Simulation summary

Calculations on NH₃-assisted hydrolysis of the Si–N bond in the silicon nitride cluster model Si(NH₂)₃-N(SiH₃)₂ in aqueous solution (with 3 extra explicit water molecules and 1 M etchant, via an associative route) with LC-ωPBE-D3(BJ)/SMD//B3LYP-D4 (remark: this method missed its lab check; in ωB97M-V/SMD it lies below a neighboring minimum, so is no barrier from that side) yield a ΔG‡ of TS3 (step with 2 H transfers) with respect to the separated reactants at 25 °C of 32.5 kJ mol⁻¹. Calculations on the scission of the Si-N bond of SiH(OH)₂-NHSiH₃ (a Si3N4 model cluster) by OH⁻ in aqueous solution (with 3 extra explicit water molecules and 1 M etchant, via an associative route) with LC-ωPBE-D3(BJ)/SMD//B3LYP-D4 (remark: this method missed its lab check; in ωB97M-V/SMD it lies below a neighboring minimum, so is no barrier from that side) yield a Gibbs free energy change from the isolated reactants to transition state 3 (silicon–nitrogen bond scission) at 25 °C of 39.0 kJ mol⁻¹. Calculations on the reaction in which H₂O₂ in water oxidizes the gallium–phosphorus bond of the GaP model cluster Ga(OH)₂(H₂O)-PH₂ (multistep oxidation in 1 M etchant with 3 extra explicit solvent waters) with LC-ωPBE-D3(BJ)/SMD//B3LYP-D4 (remark: this method missed its lab check; in ωB97M-V/SMD it lies below a neighboring minimum, so is no barrier from that side; includes the metal's uptake of water; the metal may hold too few waters) yield a Gibbs free energy change from the isolated reactants to transition state 3 (gallium–phosphorus bond scission) at 25 °C of -313.6 kJ mol⁻¹. With ωB97M-V/C-PCM//B3LYP-D4, we obtain for H₃PO₄-mediated Ga–As bond scission in the GaAs model cluster Ga(OH)₂(H₂O)-AsH₂ in water (explicit solvation by 6 further H2O, 1 mol dm⁻³ etchant, mechanism in which the metal first coordinates the new ligand) (remark: this method missed its lab check; in ωB97M-V/SMD it lies below a neighboring minimum, so is no barrier from that side; the vibrations don't confirm a saddle; includes the metal's uptake of water; the metal may hold too few waters) a Gibbs free energy change from the isolated reactants to transition state 3 (gallium–arsenic bond scission) at 25 °C of -16.1 kJ mol⁻¹. Calculations on the Si–O bond-breaking reaction of the SiO₂ model cluster Si(OH)₂F-OSiH₃ with HF and HCl in water (microsolvated by 3 additional H2O, c(preassociated etchant) = 1 mol/L, associative path) with ωB97M-V/C-PCM//B3LYP-D4 (remark: this method missed its lab check; in ωB97M-V/SMD it lies below a neighboring minimum, so is no barrier from that side) yield a Gibbs free energy change from the isolated reactants to transition state 3 (silicon–oxygen bond scission) at 25 °C of 28.6 kJ mol⁻¹. With r2SCAN-D4/SMD//B3LYP-D4, we obtain for Si-O bond breaking by the HF/H₃O⁺ pair in the water-solvated Si(CH₃)(OH)₂-OSiH₃ cluster model of a low-dielectric-constant organosilicate (microsolvated by 3 additional H2O, c(preassociated etchant) = 1 mol/L, associative path) (remark: this method missed its lab check; in ωB97M-V/SMD it lies below a neighboring minimum, so is no barrier from that side) a Gibbs energy of the third activated complex (breaking of the Si-O bond and transfer of H) minus that of the separated reactants at 25 °C of 41.9 kJ mol⁻¹. With ωB97M-V/C-PCM//B3LYP-D4, we obtain for HF-mediated Si–O bond scission in the SiO₂ model cluster Si(OH)₃-OSiH₃ in water (1 further explicit water, etchant at 1 mol/L, associative path) (remark: this method missed its lab check; in ωB97M-V/SMD it lies below a neighboring minimum, so is no barrier from that side) a Gibbs free energy change from the isolated reactants to transition state 3 (silicon–oxygen bond scission) at 25 °C of 36.6 kJ mol⁻¹.